Relaxed structures from a DFT study of a C vacancy near the interface of SiO2 on the polar faces of 4H-SiC (model 3)

They can include metastable forms and reference structures, such as a clean host or a free molecule. Learned potentials proposed many of the starting structures, and made any amorphous part.

A periodic cell (C90H8O62Si119, charge +2), relaxed in r2SCAN:
279
Lattice="11.0972 0 0 -0.4268 11.089 0 -0.2774 0.1456 26.3739" pbc="T T T"
C 8.045 0.803 0.64
C 7.145 3.774 0.648
C 4.136 4.506 0.576
C 3.309 7.495 0.612
C 0.055 0.068 0.713
C 5.043 1.537 0.667
C 1.974 2.199 0.717
C 10.142 3.028 0.692
C 1.173 5.238 0.713
C 6.328 6.722 0.734
C 5.53 9.657 0.653
C 9.313 5.98 0.762
C 0.354 8.188 0.758
C 8.527 8.999 0.791
C 2.434 10.423 0.812
Si 9.786 1.279 1.236
Si 3.729 2.762 1.202
Si 2.882 5.746 1.248
Si 6.749 2.039 1.28
Si 0.739 3.513 1.296
Si 8.861 4.255 1.286
Si 5.863 4.994 1.273
Si -0.089 6.472 1.331
Si 8.045 7.218 1.308
Si 5.041 7.957 1.295
Si 7.192 10.201 1.341
Si 4.206 10.898 1.251
Si 2.045 8.675 1.352
Si 10.247 9.462 1.369
Si 1.641 0.56 1.586
C 3.733 2.775 3.135
C 9.738 1.292 3.165
C 6.735 2.036 3.171
C 0.756 3.513 3.194
C 8.862 4.25 3.183
C 5.868 4.994 3.165
C 2.895 5.741 3.154
C -0.088 6.475 3.217
C 8.027 7.231 3.196
C 5.026 7.958 3.182
C 2.05 8.684 3.236
C 10.186 9.443 3.248
C 7.176 10.181 3.212
C 4.18 10.904 3.17
C 1.625 0.56 3.377
Si 6.31 0.314 3.818
Si 8.447 2.523 3.801
Si 5.445 3.27 3.788
Si 2.467 4.012 3.791
Si 10.572 4.75 3.819
Si 7.585 5.49 3.801
Si 4.596 6.229 3.798
Si 1.619 6.959 3.832
Si 9.734 7.713 3.836
Si 6.74 8.451 3.814
Si 3.754 9.188 3.827
Si 8.889 10.67 3.836
Si 3.354 1.064 3.852
Si 0.318 1.807 3.864
Si 0.774 9.905 3.905
C 6.305 0.312 5.719
C 3.334 1.063 5.748
C 0.321 1.799 5.747
C 8.439 2.526 5.708
C 5.446 3.272 5.697
C 2.466 4.013 5.699
C 10.573 4.753 5.718
C 7.58 5.491 5.707
C 4.595 6.234 5.697
C 1.614 6.969 5.726
C 9.72 7.715 5.731
C 6.734 8.449 5.707
C 3.747 9.194 5.726
C 8.872 10.666 5.735
C 0.76 9.923 5.779
Si 9.716 1.3 6.349
Si 6.727 2.038 6.323
Si 3.745 2.792 6.339
Si 0.758 3.521 6.332
Si 8.865 4.255 6.32
Si 5.868 5.001 6.317
Si 2.892 5.738 6.322
Si -0.098 6.484 6.331
Si 8.01 7.218 6.327
Si 5.03 7.958 6.319
Si 7.162 10.167 6.338
Si 1.612 0.571 6.365
Si 2.04 8.694 6.353
Si 10.144 9.434 6.369
Si 4.177 10.913 6.353
C 9.717 1.296 8.238
C 6.719 2.035 8.22
C 3.732 2.796 8.239
C 0.758 3.515 8.222
C 8.866 4.257 8.215
C 5.856 5.004 8.221
C 2.878 5.752 8.217
C -0.105 6.495 8.223
C 8.007 7.221 8.22
C 5.029 7.96 8.207
C 2.028 8.709 8.241
C 7.158 10.16 8.239
C 4.164 10.914 8.25
C 1.603 0.575 8.272
C 10.143 9.438 8.271
Si 8.011 0.799 8.84
Si 10.149 3.017 8.843
Si 7.147 3.769 8.814
Si 1.159 5.245 8.808
Si 9.285 5.992 8.825
Si 6.304 6.73 8.833
Si 3.319 7.489 8.81
Si 10.99 0.073 8.898
Si 5.001 1.559 8.854
Si 2.038 2.3 8.885
Si 4.138 4.521 8.857
Si 0.329 8.213 8.879
Si 8.442 8.93 8.883
Si 5.447 9.677 8.856
Si 2.455 10.428 8.876
C 8.005 0.786 10.726
C 10.156 3.006 10.745
C 7.136 3.773 10.693
C 1.119 5.242 10.678
C 9.279 5.989 10.717
C 6.304 6.73 10.734
C 3.318 7.533 10.68
C -0.112 0.074 10.825
C 4.983 1.566 10.758
C 2.041 2.304 10.818
C 4.094 4.553 10.798
C 0.338 8.215 10.816
C 8.453 8.913 10.811
C 5.442 9.669 10.766
C 2.447 10.446 10.795
Si 6.718 2.034 11.268
Si 8.866 4.251 11.274
Si 5.843 5.011 11.299
Si 2.764 5.866 11.27
Si -0.128 6.468 11.335
Si 5.012 7.93 11.349
Si 1.596 0.579 11.431
Si 9.676 1.303 11.406
Si 0.758 3.541 11.374
Si 8.013 7.17 11.403
Si 2.06 8.73 11.396
Si 7.158 10.15 11.364
Si 4.165 10.912 11.38
Si 3.742 2.817 11.457
Si 10.15 9.442 11.472
C 6.728 1.989 13.085
C 8.912 4.245 13.104
C 5.826 4.972 13.138
C 1.609 0.57 13.344
C 0.795 3.563 13.309
C -0.021 6.436 13.269
Si 1.833 6.75 13.316
C 4.996 7.833 13.27
C 7.143 10.101 13.251
C 4.185 10.876 13.285
C 9.641 1.306 13.353
C 8.052 7.098 13.356
C 2.113 8.632 13.425
C 10.165 9.442 13.446
C 3.811 2.797 13.483
Si 6.329 0.326 13.762
Si 8.301 2.643 13.844
Si 10.532 4.753 13.819
Si 6.76 8.342 13.837
Si 3.355 1.007 13.947
Si 0.258 1.81 13.872
Si 5.677 3.275 13.906
Si 7.557 5.258 13.875
Si 4.729 6.126 13.99
Si 9.779 7.661 13.966
Si 3.853 9.143 13.962
Si 0.803 9.932 14.048
Si 8.792 10.653 13.987
Si 2.443 3.844 14.183
O 2.943 5.588 14.243
C 7.195 3.722 15.103
O 6.441 0.557 15.379
H 9.807 7.603 15.448
O 0.054 2.003 15.489
O 10.233 4.861 15.459
O 6.694 8.27 15.467
O 3.368 0.812 15.58
O 5.074 5.952 15.568
O 4.195 9.097 15.614
O 8.466 10.692 15.624
O 0.981 10.173 15.705
O 2.173 3.539 15.774
H 7.219 3.71 16.189
Si 7.12 11.131 16.441
Si 5.556 8.784 16.498
Si 2.326 0.116 16.606
Si 1.036 2.663 16.583
Si 10.653 5.091 16.977
O 0.744 6.27 16.968
Si 4.893 6.081 17.148
O 6.304 9.984 17.275
O 1.604 1.382 17.371
O 7.902 1.231 17.453
O 0.263 3.736 17.54
O 3.294 5.874 17.473
O 5.242 7.594 17.567
O 2.601 10.423 17.824
O 5.613 4.898 17.914
Si 1.966 6.532 17.894
O 9.547 5.696 17.967
Si 7.608 1.621 18.976
O 7.074 3.149 19.082
O 1.889 7.356 19.201
Si 5.756 4.047 19.295
Si 2.559 10.491 19.448
Si 9.581 6.287 19.499
O 4.464 3.115 19.575
O 10.43 7.694 19.568
O 6.52 0.632 19.675
O 9.011 1.53 19.772
O 8.069 6.581 19.935
O 3.821 9.575 19.886
O 1.151 9.751 19.879
O 3.035 0.908 20.05
Si 0.759 8.211 20.123
O 10.4 5.168 20.348
O 5.939 5.125 20.479
O 5.759 7.771 20.57
Si 3.835 2.157 20.748
Si 6.718 6.5 20.843
Si 4.693 8.889 21.076
Si 6.263 0.549 21.294
Si 9.044 1.65 21.384
O 5.012 1.51 21.647
O 1.013 7.771 21.634
O 2.941 3.104 21.694
O 5.529 10.112 21.749
O 9.349 3.178 21.777
Si 10.332 4.449 21.818
O 10.151 0.662 21.994
O 7.597 1.171 21.965
O 3.622 8.17 22.04
O 2.611 5.758 22.088
O 0.667 4.037 22.407
O 7.154 6.418 22.386
Si 2.328 7.309 22.485
Si 2.26 4.254 22.611
O 9.665 5.546 22.77
O 8.765 9.639 23.23
Si 9.527 11.058 23.439
Si 8.294 6.005 23.451
O 1.977 7.586 24.05
O -0.096 11.021 24.088
O 2.72 4.201 24.17
O 8.722 7.292 24.302
O 9.05 0.845 24.438
Si 8.088 8.749 24.404
O 7.787 4.917 24.492
O 6.481 8.614 24.495
O 7.155 2.435 24.626
O 5.292 4.135 24.572
O 5.985 11.101 24.631
O 4.101 6.412 24.736
O 3.993 9.098 24.677
Si 3.934 4.827 25.085
Si 3.217 7.734 25.127
Si 7.609 1 25.163
Si 6.767 3.877 25.175
Si 5.418 9.675 25.174
Si 0.849 0.403 25.536
O 1.385 1.98 25.668
O 8.556 9.465 25.765
O 1.773 10.56 25.76
H 4.772 1.664 25.942
H 9.896 3.197 25.967
H 0.847 5.384 25.987
H 9.074 6.14 26.048
H 6.061 6.872 26.013
H 0.083 8.346 26.034

A periodic cell (C90H8O62Si119, charge +1, net moment 1 μB), relaxed in r2SCAN:
279
Lattice="11.0972 0 0 -0.4268 11.089 0 -0.2774 0.1456 26.3739" pbc="T T T"
C 4.124 4.502 0.589
C 3.272 7.492 0.59
C 0.034 0.06 0.738
C 8.031 0.795 0.664
C 5.03 1.533 0.691
C 1.958 2.191 0.743
C 10.129 3.019 0.721
C 7.139 3.773 0.666
C 1.154 5.227 0.736
C 5.506 9.653 0.672
C 9.296 5.976 0.777
C 6.311 6.717 0.751
C 0.333 8.181 0.783
C 8.507 8.985 0.806
C 2.413 10.418 0.832
Si 3.716 2.759 1.221
Si 9.77 1.27 1.264
Si 6.739 2.035 1.298
Si 0.726 3.504 1.326
Si 8.85 4.25 1.309
Si 5.851 4.988 1.29
Si 2.867 5.744 1.253
Si 8.028 7.21 1.333
Si 5.012 7.949 1.293
Si 4.188 10.893 1.273
Si -0.105 6.463 1.354
Si 2.027 8.666 1.367
Si 10.226 9.453 1.392
Si 7.174 10.19 1.357
Si 1.622 0.551 1.609
C 9.729 1.282 3.196
C 6.729 2.027 3.194
C 3.724 2.766 3.158
C 0.747 3.503 3.224
C 8.856 4.242 3.209
C 5.861 4.985 3.186
C 2.886 5.734 3.171
C -0.098 6.464 3.243
C 8.017 7.22 3.223
C 5.011 7.947 3.194
C 7.167 10.169 3.235
C 4.17 10.894 3.194
C 2.04 8.673 3.256
C 10.175 9.431 3.275
C 1.614 0.549 3.402
Si 6.302 0.304 3.842
Si 8.44 2.515 3.83
Si 5.438 3.26 3.81
Si 2.46 4.005 3.816
Si 7.579 5.48 3.827
Si 4.586 6.22 3.82
Si 6.726 8.438 3.839
Si 3.345 1.052 3.875
Si 0.311 1.797 3.897
Si 10.565 4.741 3.851
Si 1.611 6.948 3.858
Si 9.726 7.702 3.868
Si 3.745 9.175 3.852
Si 0.766 9.892 3.933
Si 8.879 10.658 3.866
C 6.304 0.3 5.745
C 8.438 2.516 5.739
C 5.445 3.26 5.719
C 2.465 4.001 5.727
C 7.583 5.479 5.732
C 4.593 6.22 5.723
C 6.728 8.433 5.739
C 3.332 1.046 5.77
C 0.322 1.788 5.783
C 10.573 4.742 5.753
C 1.614 6.954 5.756
C 9.72 7.7 5.766
C 3.744 9.178 5.755
C 0.761 9.907 5.812
C 8.87 10.652 5.766
Si 5.873 4.988 6.34
Si 1.613 0.556 6.4
Si 9.715 1.289 6.383
Si 6.725 2.028 6.353
Si 3.744 2.774 6.36
Si 0.76 3.513 6.374
Si 8.865 4.246 6.359
Si 2.892 5.723 6.358
Si -0.095 6.47 6.375
Si 8.011 7.203 6.365
Si 5.024 7.94 6.359
Si 2.041 8.676 6.394
Si 10.145 9.419 6.406
Si 7.159 10.153 6.37
Si 4.175 10.897 6.384
C 5.875 4.99 8.235
C 1.61 0.556 8.306
C 9.719 1.284 8.27
C 6.722 2.026 8.25
C 3.737 2.769 8.25
C 0.765 3.509 8.27
C 8.874 4.249 8.255
C 2.891 5.726 8.258
C -0.09 6.48 8.272
C 8.017 7.204 8.262
C 5.025 7.937 8.254
C 2.035 8.683 8.287
C 10.149 9.421 8.306
C 7.159 10.144 8.27
C 4.167 10.893 8.279
Si 10.993 0.059 8.932
Si 8.009 0.787 8.87
Si 5.005 1.539 8.884
Si 2.045 2.285 8.919
Si 10.153 3.007 8.885
Si 7.156 3.76 8.857
Si 4.171 4.484 8.86
Si 1.175 5.236 8.879
Si 9.305 5.98 8.884
Si 6.311 6.712 8.875
Si 3.319 7.458 8.88
Si 0.335 8.197 8.937
Si 8.447 8.918 8.921
Si 5.448 9.656 8.896
Si 2.461 10.403 8.922
C 8 0.778 10.75
C 7.155 3.769 10.743
C 4.989 1.542 10.786
C 2.049 2.292 10.847
C 10.16 2.999 10.78
C 4.169 4.48 10.76
C 1.167 5.237 10.782
C 9.328 5.983 10.781
C 6.317 6.712 10.774
C 3.315 7.468 10.782
C 8.459 8.906 10.843
C 5.442 9.643 10.799
C 2.455 10.401 10.831
C -0.111 0.065 10.851
C 0.345 8.206 10.872
Si 6.719 2.027 11.308
Si 8.886 4.251 11.33
Si 2.89 5.729 11.271
Si 1.608 0.557 11.448
Si 9.67 1.294 11.431
Si 0.758 3.524 11.431
Si 5.86 5.001 11.361
Si 8.032 7.159 11.439
Si 5.019 7.903 11.416
Si 7.157 10.141 11.392
Si 4.169 10.892 11.412
Si 3.753 2.796 11.485
Si -0.07 6.476 11.46
Si 2.058 8.683 11.493
Si 10.155 9.435 11.514
C 6.712 2.002 13.127
C 8.907 4.258 13.163
C 5.797 5 13.218
C 1.612 0.58 13.338
C 0.745 3.548 13.343
C 4.998 7.848 13.324
C 7.14 10.111 13.266
C 4.185 10.895 13.307
C 9.618 1.302 13.357
C -0.026 6.464 13.393
C 8.038 7.104 13.371
C 3.78 2.832 13.516
C 2.109 8.668 13.456
C 10.164 9.451 13.483
Si 6.328 0.331 13.802
Si 6.754 8.356 13.844
Si 0.244 1.785 13.864
Si 8.291 2.649 13.879
Si 10.517 4.758 13.926
Si 7.542 5.27 13.925
Si 3.349 1.036 13.955
Si 5.654 3.289 13.956
Si 9.726 7.681 14.028
Si 3.861 9.171 14.002
Si 8.787 10.655 14.007
Si 0.809 9.976 14.084
Si 2.365 3.866 14.223
O 2.833 5.634 14.191
Si 4.713 6.155 14.179
Si 1.586 7.018 14.17
C 7.185 3.722 15.152
O 6.462 0.532 15.419
O 0.049 1.813 15.471
H 9.706 7.634 15.507
O 6.737 8.275 15.465
O 3.388 0.869 15.579
O 10.271 4.847 15.557
O 4.236 9.142 15.631
O 8.475 10.654 15.638
O 1.022 10.215 15.72
O 2.003 3.528 15.801
O 1.501 7.318 15.768
H 7.223 3.694 16.236
Si 5.583 8.748 16.503
Si 7.14 11.087 16.478
Si 2.39 0.132 16.622
Si 0.919 2.547 16.608
Si 4.775 6.021 16.741
O 3.22 5.907 17.112
Si 10.54 4.853 17.157
Si 1.858 6.73 17.247
O 6.328 9.933 17.311
O 1.616 1.342 17.401
O 5.285 7.435 17.391
O 7.975 1.183 17.467
O 5.46 4.779 17.524
O -0.123 3.339 17.551
O 0.725 5.686 17.603
O 2.771 10.498 17.797
O 9.361 5.562 18.005
O 1.925 7.747 18.49
Si 7.628 1.713 18.937
O 7.034 3.213 18.859
Si 5.707 4.132 19.004
Si 9.653 6.309 19.447
O 10.566 7.664 19.396
Si 2.635 10.537 19.416
O 4.472 3.206 19.508
O 6.561 0.729 19.671
Si 0.966 8.207 19.74
O 9.006 1.706 19.784
O 1.216 9.817 19.806
O 3.889 9.633 19.904
O 3.108 0.96 20.01
O 8.21 6.745 19.997
O 5.969 5.317 20.067
O 10.426 5.184 20.335
O 5.917 7.915 20.544
Si 3.873 2.234 20.68
Si 6.777 6.558 20.715
Si 4.81 8.975 21.062
O 1.364 7.639 21.206
Si 6.296 0.66 21.285
Si 9.069 1.734 21.396
O 5.051 1.628 21.613
O 2.941 3.111 21.659
Si 10.387 4.529 21.815
O 5.591 10.225 21.755
O 9.458 3.215 21.863
O 10.12 0.668 21.991
O 7.612 1.293 21.978
O 2.857 5.739 22.085
O 3.824 8.188 22.061
O 7.08 6.228 22.279
Si 2.497 7.304 22.317
O 0.736 4.199 22.418
Si 2.34 4.288 22.586
O 9.666 5.612 22.75
O 8.729 9.648 23.244
Si 8.24 5.968 23.375
Si 9.495 11.066 23.434
O 2.018 7.607 23.869
O -0.131 11.031 24.104
O 2.748 4.187 24.167
O 8.586 7.273 24.239
Si 8.031 8.748 24.396
O 9.024 0.837 24.459
O 7.818 4.88 24.467
O 6.424 8.64 24.498
O 5.308 4.176 24.594
O 7.125 2.429 24.66
O 3.94 9.136 24.696
O 5.948 11.119 24.665
O 4.08 6.426 24.758
Si 3.932 4.838 25.091
Si 3.166 7.747 25.06
Si 7.588 0.997 25.185
Si 6.777 3.887 25.183
Si 5.37 9.692 25.189
Si 0.82 0.402 25.552
O 1.361 1.976 25.696
O 8.538 9.413 25.775
O 1.742 10.556 25.782
H 4.761 1.66 25.966
H 9.886 3.188 25.996
H 0.823 5.365 26.01
H 6.053 6.866 26.029
H 9.049 6.135 26.06
H 0.057 8.339 26.059

A periodic cell (C90H8O62Si119, charge -1, net moment 1 μB), relaxed in r2SCAN:
279
Lattice="11.0972 0 0 -0.4268 11.089 0 -0.2774 0.1456 26.3739" pbc="T T T"
C 4.119 4.496 0.596
C 3.271 7.485 0.589
C 0.03 0.055 0.738
C 8.028 0.791 0.665
C 5.025 1.529 0.693
C 1.953 2.187 0.745
C 10.126 3.015 0.722
C 7.134 3.768 0.67
C 1.151 5.223 0.737
C 5.503 9.649 0.672
C 9.294 5.972 0.776
C 6.309 6.712 0.752
C 0.33 8.176 0.783
C 8.505 8.98 0.806
C 2.409 10.413 0.831
Si 3.711 2.754 1.231
Si 9.767 1.267 1.271
Si 6.734 2.031 1.306
Si 0.722 3.5 1.333
Si 8.847 4.247 1.315
Si 5.847 4.984 1.298
Si 2.863 5.739 1.263
Si 8.026 7.205 1.339
Si 5.01 7.944 1.299
Si 4.183 10.888 1.278
Si -0.108 6.459 1.361
Si 2.025 8.661 1.371
Si 10.224 9.447 1.399
Si 7.171 10.185 1.361
Si 1.619 0.546 1.612
C 9.728 1.28 3.195
C 6.725 2.025 3.193
C 3.719 2.763 3.158
C 0.745 3.501 3.224
C 8.854 4.24 3.208
C 5.857 4.982 3.186
C 2.883 5.732 3.171
C -0.099 6.461 3.243
C 8.016 7.218 3.222
C 5.008 7.944 3.192
C 7.165 10.166 3.231
C 4.166 10.892 3.191
C 2.037 8.669 3.255
C 10.174 9.428 3.274
C 1.611 0.547 3.401
Si 6.299 0.301 3.846
Si 8.437 2.513 3.837
Si 5.434 3.258 3.818
Si 2.456 4.003 3.829
Si 7.576 5.477 3.835
Si 4.582 6.217 3.83
Si 6.725 8.435 3.845
Si 3.341 1.05 3.884
Si 0.31 1.796 3.908
Si 10.565 4.739 3.862
Si 1.609 6.946 3.87
Si 9.726 7.698 3.878
Si 3.741 9.172 3.86
Si 0.765 9.89 3.943
Si 8.879 10.656 3.872
C 6.299 0.298 5.738
C 8.436 2.514 5.734
C 5.44 3.259 5.715
C 2.462 4.003 5.729
C 7.581 5.477 5.727
C 4.588 6.219 5.722
C 6.727 8.432 5.733
C 3.328 1.048 5.767
C 0.322 1.791 5.787
C 10.574 4.741 5.755
C 1.613 6.953 5.758
C 9.724 7.696 5.766
C 3.741 9.178 5.751
C 0.76 9.907 5.812
C 8.871 10.652 5.762
Si 5.868 4.987 6.35
Si 1.612 0.557 6.416
Si 9.714 1.289 6.392
Si 6.72 2.027 6.357
Si 3.739 2.776 6.375
Si 0.761 3.517 6.398
Si 8.865 4.245 6.364
Si 2.889 5.723 6.381
Si -0.09 6.466 6.399
Si 8.012 7.202 6.37
Si 5.02 7.94 6.368
Si 2.039 8.674 6.41
Si 10.146 9.417 6.417
Si 7.158 10.153 6.372
Si 4.169 10.899 6.39
C 6.714 2.025 8.237
C 8.875 4.249 8.242
C 5.87 4.989 8.227
C 8.02 7.204 8.249
C 5.022 7.942 8.244
C 1.607 0.556 8.309
C 9.718 1.287 8.265
C 3.729 2.774 8.252
C 0.768 3.517 8.285
C 2.89 5.728 8.265
C -0.081 6.473 8.285
C 2.034 8.679 8.289
C 10.149 9.421 8.304
C 7.159 10.148 8.253
C 4.158 10.899 8.271
Si 7.157 3.759 8.85
Si 10.99 0.059 8.942
Si 8.004 0.793 8.868
Si 4.995 1.546 8.895
Si 2.042 2.287 8.942
Si 10.154 3.012 8.896
Si 4.161 4.491 8.893
Si 1.196 5.241 8.95
Si 9.307 5.978 8.892
Si 6.311 6.714 8.867
Si 3.317 7.45 8.911
Si 8.445 8.919 8.921
Si 5.445 9.668 8.886
Si 2.455 10.397 8.938
Si 0.335 8.193 8.955
C 7.992 0.789 10.732
C 7.164 3.76 10.713
C 6.318 6.718 10.739
C 10.978 0.064 10.848
C 4.973 1.55 10.785
C 10.156 3.002 10.775
C 4.17 4.487 10.763
C 9.324 5.98 10.77
C 3.327 7.471 10.78
C 8.452 8.911 10.826
C 5.444 9.677 10.762
C 2.445 10.393 10.838
C 2.042 2.288 10.857
C 1.207 5.244 10.853
C 0.341 8.201 10.875
Si 6.705 2.034 11.307
Si 8.879 4.251 11.338
Si 5.874 4.99 11.326
Si 9.658 1.298 11.429
Si 8.023 7.158 11.427
Si 5.032 7.942 11.377
Si 7.153 10.157 11.379
Si 4.157 10.9 11.415
Si 1.601 0.552 11.465
Si 3.74 2.818 11.514
Si 0.752 3.52 11.465
Si 2.974 5.759 11.533
Si -0.074 6.467 11.487
Si 2.062 8.655 11.515
Si 10.148 9.43 11.517
C 6.672 2.013 13.121
C 5.85 4.994 13.144
C 8.882 4.257 13.163
C 5.062 7.938 13.234
C 7.136 10.139 13.24
C 9.573 1.288 13.334
C 8.01 7.118 13.333
C 4.157 10.896 13.306
C 1.587 0.552 13.352
C 0.66 3.459 13.354
C -0.116 6.469 13.392
C 3.722 2.855 13.546
C 2.09 8.602 13.474
C 10.141 9.444 13.474
Si 6.302 0.338 13.786
Si 6.751 8.386 13.797
Si 0.179 1.734 13.871
Si 8.252 2.655 13.88
Si 5.614 3.333 13.939
Si 10.488 4.738 13.919
Si 7.507 5.283 13.913
Si 4.61 6.194 13.874
Si 3.322 1.038 13.974
Si 9.671 7.673 14.007
Si 3.852 9.139 13.976
Si 8.764 10.658 13.99
Si 0.801 9.925 14.074
Si 2.215 3.814 14.307
Si 1.491 6.927 14.254
O 2.151 5.429 14.558
C 7.148 3.734 15.14
O 6.434 0.525 15.409
O 6.768 8.342 15.417
O -0.066 1.694 15.482
H 9.627 7.637 15.487
O 3.353 0.811 15.599
O 10.27 4.797 15.561
O 4.238 9.112 15.604
O 8.453 10.659 15.626
O 0.986 10.16 15.713
O 1.366 7.423 15.835
O 1.953 3.263 15.851
H 7.172 3.72 16.224
Si 5.59 8.709 16.462
Si 7.108 11.061 16.457
Si 0.817 2.388 16.633
Si 4.817 5.976 16.599
Si 1.926 11.141 16.618
O 3.254 5.969 17.038
Si 10.577 4.786 17.144
Si 1.858 6.703 17.207
O 5.34 7.385 17.335
O 6.3 9.913 17.3
O 1.493 1.174 17.442
O 7.934 1.153 17.47
O -0.185 3.252 17.567
O 5.39 4.743 17.552
O 0.79 5.578 17.588
O 2.763 10.441 17.799
O 9.406 5.516 18.003
O 1.912 7.666 18.519
Si 7.585 1.683 18.93
O 6.984 3.178 18.894
Si 5.654 4.108 19.002
Si 9.656 6.255 19.437
O 10.55 7.621 19.425
Si 2.615 10.489 19.408
O 4.436 3.169 19.549
O 6.534 0.689 19.683
Si 0.961 8.15 19.739
O 8.965 1.679 19.787
O 1.203 9.764 19.817
O 3.871 9.597 19.924
O 3.084 0.908 20.027
O 8.201 6.67 19.985
O 5.936 5.268 20.104
O 10.424 5.145 20.357
O 5.923 7.882 20.538
Si 3.847 2.182 20.698
Si 6.765 6.512 20.699
Si 4.804 8.929 21.056
O 1.351 7.604 21.226
Si 6.273 0.615 21.291
Si 9.034 1.71 21.392
O 5.022 1.569 21.637
O 2.916 3.047 21.701
Si 10.369 4.491 21.829
O 5.582 10.177 21.766
O 9.421 3.188 21.876
O 10.105 0.66 21.989
O 7.59 1.25 21.991
O 2.831 5.69 22.099
O 3.832 8.123 22.061
O 7.079 6.214 22.276
Si 2.49 7.262 22.318
O 0.712 4.145 22.448
Si 2.318 4.24 22.605
O 9.661 5.572 22.776
O 8.729 9.642 23.245
Si 8.23 5.957 23.374
Si 9.49 11.062 23.433
O 2.02 7.582 23.874
O -0.136 11.032 24.103
O 2.731 4.165 24.189
O 8.587 7.268 24.227
Si 8.032 8.74 24.396
O 9.02 0.827 24.463
O 7.788 4.891 24.481
O 6.425 8.635 24.503
O 5.291 4.144 24.602
O 7.133 2.428 24.66
O 3.942 9.119 24.693
O 5.943 11.114 24.668
O 4.081 6.406 24.76
Si 3.921 4.82 25.102
Si 3.168 7.729 25.062
Si 7.585 0.993 25.189
Si 6.765 3.879 25.192
Si 5.368 9.685 25.192
Si 0.813 0.398 25.556
O 1.355 1.972 25.696
O 8.542 9.401 25.774
O 1.738 10.554 25.779
H 4.755 1.658 25.968
H 9.884 3.185 25.997
H 0.821 5.361 26.012
H 6.052 6.858 26.03
H 9.048 6.131 26.06
H 0.054 8.334 26.059
